r2SCAN with HSE06 band edges run on barium zirconium titanium oxide (Ba₂ZrTiO₆) [#225], Eu incorporated on the Ba sublattice finished: number of unpaired electrons in the +1 charge state = 6, number of unpaired electrons in the 0 charge state = 7